DFT results

amorphous InGaZnO4 of low density (5.53 g/cm³), O atom (bonded to 2 In and 2 Ga at 1.89 to 2.30 Å), defect-free, quenched sample 7 | LAK on r2SCAN geometries (remark: such values missed their lab check; a learned potential made the glass) | oxygen-17 quadrupolar coupling C_Q: 3.07 MHz